Simulation summary

| crystal | symmetry | case | functional | remark | result |
|---|---|---|---|---|---|
| Cu adatom on Al-terminated θ-CuAl2(110) | - | as-cleaved surface cell kept, top atoms shifted to the lowest minimum found | PBEsol + transition-state theory with r2SCAN vibrations | the same calculation in r2SCAN missed its lab check on pure metals' adatoms | log₁₀(D⊥ / cm² s⁻¹) of the defect at 300 °C, perpendicular to [1-11] -8.1; log10 of the surface-layer thickness–diffusivity product for mass transport (δD, cm^3 s^-1), 100 °C, across [1-11], at exact stoichiometry -26.9; log10 of the surface-layer thickness–diffusivity product for mass transport (δD, cm^3 s^-1), 300 °C, across [1-11], at exact stoichiometry -21.2; log10 of the surface-layer thickness–diffusivity product for mass transport (δD, cm^3 s^-1), 400 °C, across [1-11], at exact stoichiometry -19.6 |
| Ni vacancy on Ni/Si-terminated δ-Ni2Si(001) | - | ideal bulk truncation, energetically most favorable termination | PBEsol + transition-state theory with r2SCAN vibrations | the same calculation in r2SCAN missed its lab check on pure metals' adatoms; a lower path may exist; a lower form of the defect may exist; this ideal face wouldn't be stable in equilibrium | log₁₀(D⊥ / cm² s⁻¹) of the defect at 300 °C, perpendicular to [010] -14.5; log10 of the surface-layer thickness–diffusivity product for mass transport (δD, cm^3 s^-1), 100 °C, across [010], at exact stoichiometry -37.2; log10 of the surface-layer thickness–diffusivity product for mass transport (δD, cm^3 s^-1), 300 °C, across [010], at exact stoichiometry -26.9; log10 of the surface-layer thickness–diffusivity product for mass transport (δD, cm^3 s^-1), 400 °C, across [010], at exact stoichiometry -24.1 |
| Al vacancy on Al-terminated D513 Ni2Al3(10-10) | - | ideal bulk truncation, energetically most favorable termination | r2SCAN + transition-state theory with r2SCAN vibrations | this method missed its lab check on pure metals' adatoms | base-10 logarithm of the defect diffusion coefficient (cm²/s) parallel to [010] at 300 °C -14.7; log10 [δ_sD_s (cm³/s)] along [010], 100 °C, stoichiometric compound -41.7; log10 [δ_sD_s (cm³/s)] along [010], 300 °C, stoichiometric compound -30.2; log10 [δ_sD_s (cm³/s)] along [010], 400 °C, stoichiometric compound -27.0 |
| the Ir vacancy on Ir/Si-terminated MnP-type IrSi(010) | - | ideal cut | r2SCAN + transition-state theory with r2SCAN vibrations | this method missed its lab check on pure metals' adatoms; the perfect crystal would probably distort at 0 K; a lower path may exist; this ideal face wouldn't be stable in equilibrium; the crystal distorts easily, so it may depend on the cell | log₁₀(D⊥ / cm² s⁻¹) of the defect at 300 °C, perpendicular to [100] -24.4 |
| palladium adatom on a (10-10)-oriented, Pd/Si-terminated surface of Fe₂P-structure Pd₂Si | - | ideal bulk truncation, energetically most favorable termination | PBEsol + transition-state theory with r2SCAN vibrations | the same calculation in r2SCAN missed its lab check on pure metals' adatoms; the vibrations may not be converged with the k-points; a lower path may exist; the crystal distorts easily, so it may depend on the cell; may be far off, as the crystal is nearly unstable | log₁₀(D⊥ / cm² s⁻¹) of the defect at 300 °C, perpendicular to [001] -17.9; log10 of the surface-layer thickness–diffusivity product for mass transport (δD, cm^3 s^-1), 100 °C, across [001], at exact stoichiometry -38.5; log10 of the surface-layer thickness–diffusivity product for mass transport (δD, cm^3 s^-1), 300 °C, across [001], at exact stoichiometry -28.7; log10 of the surface-layer thickness–diffusivity product for mass transport (δD, cm^3 s^-1), 400 °C, across [001], at exact stoichiometry -25.9 |
| TiSi2 | Cmcm | interstitial Ti | r2SCAN + transition-state theory with r2SCAN vibrations | this method missed its lab check on diffusion in compounds; its lowest form is Ti on Si's site plus Si interstitial; a lower path may exist; uses lower magnetic states in which it wasn't relaxed | log10 Dd ∥ a (defect diffusivity in cm²/s, T = 300 °C) -13.1 |
| single Al vacancy on Al₃Zr(100) (L1_2 phase, Al/Zr termination) | - | ideal bulk truncation, energetically most favorable termination | PBEsol + transition-state theory with r2SCAN vibrations | the same calculation in r2SCAN missed its lab check on pure metals' adatoms | log10 of the defect diffusion coefficient in cm²/s at 300 °C -24.2; lg(δD) for surface mass transport, δD in cm³/s, T = 100 °C, stoichiometric crystal -67.1; lg(δD) for surface mass transport, δD in cm³/s, T = 300 °C, stoichiometric crystal -46.8; lg(δD) for surface mass transport, δD in cm³/s, T = 400 °C, stoichiometric crystal -41.2 |
| NiAl₃ | Pnma | nickel-site vacancy (V_Ni) | PBEsol + transition-state theory with r2SCAN vibrations | the same calculation in r2SCAN missed its lab check on diffusion in compounds | base-10 logarithm of the b-axis defect diffusivity in cm²/s at 300 °C -20.6 |
| ruthenium adatom on the Si termination of CsCl-type RuSi(111) | - | ideal bulk truncation, energetically most favorable termination | RPBE + transition-state theory with r2SCAN vibrations | the same calculation in r2SCAN missed its lab check on pure metals' adatoms; this ideal face wouldn't be stable in equilibrium | log10 of the defect diffusion coefficient in cm²/s at 300 °C -19.4; lg(δD) for surface mass transport, δD in cm³/s, T = 100 °C, stoichiometric crystal -49.7; lg(δD) for surface mass transport, δD in cm³/s, T = 300 °C, stoichiometric crystal -35.9; lg(δD) for surface mass transport, δD in cm³/s, T = 400 °C, stoichiometric crystal -32.0 |
| Al vacancy on the Lu-terminated (100) surface of C15 Al₂Lu | - | ideal bulk truncation, energetically most favorable termination | r2SCAN + transition-state theory with r2SCAN vibrations | this method missed its lab check on pure metals' adatoms; its lowest form is Lu vacancy plus Lu on Al's site; uses lower magnetic states in which it wasn't relaxed; this ideal face wouldn't be stable in equilibrium | log10 of the single-defect diffusivity D in cm²/s at T = 300 °C along the slower of two orthogonal in-plane directions -19.4; decadic logarithm of δD in cm³ s⁻¹ for mass transport by surface diffusion at 100 °C along the slower of two mutually perpendicular surface axes, with the crystal at stoichiometry -41.9; decadic logarithm of δD in cm³ s⁻¹ for mass transport by surface diffusion at 300 °C along the slower of two mutually perpendicular surface axes, with the crystal at stoichiometry -30.3; decadic logarithm of δD in cm³ s⁻¹ for mass transport by surface diffusion at 400 °C along the slower of two mutually perpendicular surface axes, with the crystal at stoichiometry -27.1 |
| single silicon adatom on the silicon-terminated (101) face of ThSi₂-structured LaSi₂ | - | non-reconstructed surface | r2SCAN + transition-state theory with r2SCAN vibrations | this method missed its lab check on pure metals' adatoms; its lowest form is Si vacancy plus 2 × Si adatom; a lower path may exist; another, rearranged cut of this plane is lower; this ideal face wouldn't be stable in equilibrium | base-10 logarithm of the defect diffusion coefficient (cm²/s) parallel to [010] at 300 °C -7.8 |
| Al₃Pd₂ | P-3m1 | palladium-on-aluminum-site plus aluminum monovacancy pair | r2SCAN + transition-state theory with r2SCAN vibrations | this method missed its lab check on diffusion in compounds; its lowest form is 2 × Al vacancy plus Pd interstitial; a lower path may exist | log10 of the defect diffusivity in the basal plane in cm²/s at 300 °C -12.2 |
| Ru adatom on Os₂Al₃-structured Ru₂Al₃(112) with mixed Al–Ru termination | - | ideal bulk truncation, energetically most favorable termination | RPBE + transition-state theory with r2SCAN vibrations | the same calculation in r2SCAN missed its lab check on pure metals' adatoms; uses lower magnetic states in which it wasn't relaxed; this ideal face wouldn't be stable in equilibrium | base-10 logarithm of the defect diffusion coefficient (cm²/s) parallel to [-110] at 300 °C -13.1; log10 [δ_sD_s (cm³/s)] along [-110], 100 °C, stoichiometric compound -40.0; log10 [δ_sD_s (cm³/s)] along [-110], 300 °C, stoichiometric compound -29.7; log10 [δ_sD_s (cm³/s)] along [-110], 400 °C, stoichiometric compound -26.8 |
| ZrAl | Cmcm | Al vacancy | RPBE + transition-state theory with r2SCAN vibrations | the same calculation in r2SCAN missed its lab check on diffusion in compounds; a lower path may exist | base-10 logarithm of the b-axis defect diffusivity in cm²/s at 300 °C -38.6 |
| Pt2Al3 | P-3m1 | Al vacancy | RPBE + transition-state theory with r2SCAN vibrations | the same calculation in r2SCAN missed its lab check on diffusion in compounds | log10 of the defect diffusivity in the basal plane in cm²/s at 300 °C -10.5 |
| Ta adatom on the Si-terminated C40 TaSi₂(10-10) surface | - | as-cleaved surface cell kept, top atoms shifted to the lowest minimum found | r2SCAN + transition-state theory with r2SCAN vibrations | this method missed its lab check on pure metals' adatoms; its lowest form is Ta on Si's site plus Si adatom; a lower path may exist; may not be converged with the cell's size; uses lower magnetic states in which it wasn't relaxed; this form of the face wouldn't be stable in equilibrium | base-10 logarithm of the defect diffusion coefficient (cm²/s) parallel to [010] at 300 °C -14.2; log10 [δ_sD_s (cm³/s)] along [010], 100 °C, stoichiometric compound -52.1; log10 [δ_sD_s (cm³/s)] along [010], 300 °C, stoichiometric compound -37.0; log10 [δ_sD_s (cm³/s)] along [010], 400 °C, stoichiometric compound -32.8 |